First-principles data

We ran DD-PBE0 on HSE06 geometries on Mn on Ga's site next to a vacancy of N in wurtzite GaN (P63mc) (charge +3, spin 2, about Cs symmetry) and found that its spin population summed over all Ga atoms is 0.11 electrons, its spin population summed over all Mn atoms is 3.83 electrons and its spin population summed over all N atoms is 0.06 electrons.

When an O substitutional on P adjacent to interstitial H (O_{P}–H_{i}) in zinc-blende GaP (charge +1, spin 1/2, about Cs symmetry) is calculated with HSE (remark: this charge is never the stable one), the spin population summed over all Ga atoms is 0.44 electrons, the spin population summed over all H atoms is 0.25 electrons, the spin population summed over all O atoms is 0.07 electrons and the spin population summed over all P atoms is 0.24 electrons.

When a Ga substitutional on Mg adjacent to a Ti substitutional on Mg (Ga_{Mg}–Ti_{Mg}) in rock-salt MgO (charge -1, spin 1, about C2v symmetry) is calculated with HSE, the spin population summed over all Ga atoms is -0.01 electrons, the spin population summed over all Mg atoms is 0.08 electrons, the spin population summed over all O atoms is 0.24 electrons and the spin population summed over all Ti atoms is 1.69 electrons.

When a Ga substitutional on Ge adjacent to a Si substitutional on Ge (Ga_{Ge}–Si_{Ge}) in rutile GeO2 (charge 0, spin 1/2, about Cs symmetry) is calculated with r²SCAN on HSE06 geometries, the spin population summed over all Ga atoms is -0.01 electrons, the spin population summed over all Ge atoms is -0.03 electrons, the spin population summed over all O atoms is 1.04 electrons and the spin population summed over all Si atoms is -0.01 electrons.